Calculated properties

Si5Ge3 (P-43m)
functional: DFT-LDA
energy of mixing from Ge and Si in the Fd-3m structure: 17.30 meV/atom